H-terminated Ge(100)-(2×1) (one H per dimer atom), etch step (*Ge)2(*GeH)Ge(OH) + H2O(g) + H2O(g) → (*Ge)2Ge(OH)2 + *GeH2 + H2O(g) (H2O breaking the Ge-Ge dimer bond, with a second H2O as the proton's relay), 1.28 nm² slab model by HSE06-D3(BJ)//r2SCAN+rVV10 (remark: its k-points omit Γ, so the gap may be too wide) → calculated electronic gap of the starting thin slab model, counting surface states 1.75 eV, slab HOMO energy vs. vacuum before the reaction step -5.12 eV, E_LUMO (slab, before reaction, vs. vacuum) -3.37 eV, calculated electronic band gap of the thin slab model at the end of the step, including surface states, with any evolved gas removed 1.81 eV, E_HOMO of the reacted slab (E_vac = 0, any gas product removed) -5.15 eV, vacuum-aligned lowest unoccupied level of the product slab, free of gaseous products -3.34 eV
gallium(III) antimonide, Ga vacancy, -3 charge state, 1 × 10²⁰ defects per cm³, at 300 K within the relaxation time approximation, excluding scattering by free carriers by PBEsol (partly with r2SCAN force constants) + T-matrix and Boltzmann transport (remark: the same calculation in r2SCAN missed its lab check on dopants that give free carriers; the defect's scattering is probably a little low; from a small supercell, whose images affect the defect strongly; the host's gap nearly or wholly closes in this functional; a lower structure may have been missed; this charge state may not be the stable one) → frequency at which the cumulative κ_L reaches 50% of its total 0.77 THz, phonon MFP at 50% thermal conductivity accumulation 300 nm
substitutional Sc at a site 2.2 Å below the W(110) surface by rev-vdW-DF2 → Sc height above the topmost atoms of the clean surface -2.17 angstrom, off-site displacement of Sc 0.00 angstrom, distance between Sc and the closest W atom 2.77 angstrom, Bader effective charge of Sc 1.21 e, maximum host-atom displacement 0.09 angstrom
the aqueous cleavage of the Si-O bond of Si(C(CH3)3)(OH)2-OSiH3 (a cluster model of a low-k film or a silane's monolayer) by water (helped by H3PO4), 3 further explicit waters, etchant at 1 mol/L, associative path by r2SCAN-D4/SMD//B3LYP-D4 (remark: this method missed its lab check; in ωB97M-V/SMD it lies below a neighboring minimum, so is no barrier from that side) → free energy of activation from the separated reactants to the first transition state at 25 °C (Si–O bond formation with 2 hydrogen transfers) 100.0 kJ/mol
HfZrO4 in Pc, Sc on Hf's site, polar orthorhombic phase, Hf and Zr in alternate (001) planes, charge 0, spin 1/2, about C1 symmetry, nucleus: Sc with 7 O at 2.11 to 2.32 Å, part of the defect, 2.16 Å from the atom with the most spin by r2SCAN on HSE06 geometries (remark: a lower, rearranged state exists) → net spin within the atom's Voronoi cell -0.012 electrons
(101) surface of α-cristobalite SiO2 with 4.9 Q³ silanols/nm², band of the Si-O stretch of OH bonded to Si (mixed with the motion of the slab's own bonds; the higher in wavenumber of 2 such; 2 modes per cell) at the reacting site after the step O-H* + SiMe3(NC4H8) → O-SiMe2(NC4H8)* + CH4, A_cell = 1.6 nm² by rev-vdW-DF2 (remark: the product may have lower forms) → d_avg of the bonds involved in the stretching mode 1.631 angstrom
low-density amorphous structure of InGaZnO4 at 5.24 grams per cubic centimetre, In atom (bonded to 6 O; 3.35 Å from the defect) at an O vacancy holding one H (charge -1; as H on metal; the missing O was bonded to 2 In and 1 Zn; nearest metals In at 1.5 Å, In at 1.8 Å, Zn at 2.1 Å, Ga at 3.3 Å and Zn at 3.5 Å) by HSE06 on r2SCAN geometries (remark: such values missed their lab check, which had only other elements; a learned potential made the glass; it may ionize in a larger cell; metals trap two of the electrons, and in HSE06 such forms are almost never as stable as charge +1) → ¹¹⁵In quadrupole coupling C_Q (eQV_zz/h) -122 MHz
oxidation of the Si-Si bond in the silicon cluster model Si(OH)3-SiH2OH by H2O2 in aqueous solution, extra explicit H2O: 3, etchant: 1 mol/L, path: alternative to lowest found, mechanism: multistep oxidation by ωB97M-V/C-PCM//B3LYP-D4 (remark: this method missed its lab check) → effective activation Gibbs energy at 25 °C (maximum rise above the lowest preceding minimum, reactants included) 99.9 kJ/mol
H2O on EtCp-precovered Rh(111) (1.9 EtCp/nm²), lateral cell area: 1.57 nm² by optB88-vdW//rev-vdW-DF2 (remark: the same calculation in rev-vdW-DF2 missed its lab check on clean surfaces) → adsorption energy E_ads (negative = bound) -0.49 eV
the reaction SiH3CH3* → CH3* + SiH3* on Ni/Si-terminated NiSi(111) precovered with 1.9 (Cp) per nm², 1.54 nm² cell by optB88-vdW//rev-vdW-DF2 (remark: not checked against measurements; an adsorbed state may be short-lived) → energy change of the surface reaction, each species adsorbed on its own -1.20 eV
transition state of the gas-phase ligand exchange Ti(N(CH3)2)3Cp + SiH2Cl2 → Ti(N(CH3)2)2CpCl + SiH2ClN(CH3)2, reaction path with 2S+1 = 1 by ωB97X-D3(BJ) → d(Ti–N) of the breaking bond 2.35 angstrom, Mayer bond order for the Ti-N bond being cleaved 0.40, d(Si–Cl) of the breaking bond 2.28 angstrom, Mayer bond order for the Si-Cl bond being cleaved 0.69, length of the forming Ti–Cl bond 2.64 angstrom, Mayer bond order between the bond-forming Ti and Cl atoms 0.55
interstitial H near the interface of SiO2 on 4H-SiC(11-20), 4.3 Å into the amorphous SiO2 from interface 1, bonded to 1 O at charge +1, bonded to 1 Si at charge -1, Fermi level at the VBM of 4H-SiC, against H2 molecules by HSE (remark: one site in one model; not converged with the cell's size; not checked against measurements) → ΔH_f (q = +1) -0.91 eV
gas-phase protonolysis TS for In(CH3)3 + PH3 → In(CH3)2(PH2) + CH4, reaction path with 2S+1 = 1 by ωB97X-D3(BJ) → length of the forming H–C bond 1.54 angstrom, Mayer bond order between the bond-forming H and C atoms 0.33
m-hafnium(IV) oxide, Nb dopant on a Hf site next to an interstitial H atom, charge -1, spin 1/2, about C1 symmetry, nucleus: Nb with 1 H at 1.76 Å and 7 O at 2.08 to 2.32 Å, part of the defect and with the most spin by HSE (remark: transition-metal guests' couplings missed their lab check; much of the isotropic part may be the PAW potential's error; the PAW potential put a test molecule's isotropic part far off; the orbital term is left out, and may be large) → ⁹³Nb HFC principal value (smallest in magnitude) -176 MHz, principal component of A(⁹³Nb) with the second-largest absolute value -259 MHz, ⁹³Nb HFC principal value (largest in magnitude) -514 MHz, core-polarization contribution to the ⁹³Nb isotropic hyperfine coupling constant -49.6 MHz
decomposition of SiH2I2* to SiH2I* + I* on Co/Si-terminated CoSi(100) preloaded with 1.9 (Cp)/nm², lateral cell area: 1.56 nm² by rev-vdW-DF2 (remark: this method missed its lab check on clean surfaces' barriers; it may split as it lands; the barrier may be too high, as the path starts above the reactants' lowest state) → transition-state energy relative to the adsorbed reactant 0.65 eV
isolated Au adatom on Pt(111) under 1.5% biaxial tensile strain by r2SCAN+rVV10 (remark: this method missed its lab check on metal adatoms; the slab's magnetism may be an artefact) → E_ads (vs. isolated atom, negative = bound) -3.451 eV